First-principles data

At the r2SCAN+rVV10 level, ordered Ga0.8Al0.2Sb (space group Imm2) shows a density of 5.31 g/cm³, an energy above competing phases of 1 meV/atom and a cohesive energy of 3.20 eV/atom.
According to r²SCAN, the (111) face of cubic Ca2Si has an ionization energy of 2.88 eV.
According to HSE06+D3, β-V2O5 (space group P2_1/m) has a magnetic moment of 0.00 μB per atom.
According to r²SCAN, KTbZnO3 (space group Cmcm) has a formation energy of -2.45 eV per atom.